According to rev-vdW-DF2, the Pt(CH2CHCH2)2* → Pt(CH2CHCH2)* + CH2CHCH2* step on the Si-terminated PtSi(011) surface, indexed with b < a < c has a Pt-C distance in the transition state (breaking bond) of 3.05 Å, a magnitude of the transition state's imaginary frequency (rigid slab) of 87 cm-1, a net Bader charge on the adsorbate in the transition state of -1.53 e and a zero-point correction to the forward barrier of -0.04 eV.